First-principles data

Q: What does HSE06 give for Be substituting for B paired with a N vacancy in boron nitride (F4̄3m, No. 216) (charge -1, spin 1/2, about Cs symmetry, nucleus: Be with 3 N at 1.67 to 1.70 Å, part of the defect, 2.48 Å from the atom with the most spin)?
A: The principal ⁹Be hyperfine value (smallest in size) is 1.50 MHz, the principal ⁹Be hyperfine value (middle in size) is 4.28 MHz and the principal ⁹Be hyperfine value (largest in size) is 4.60 MHz.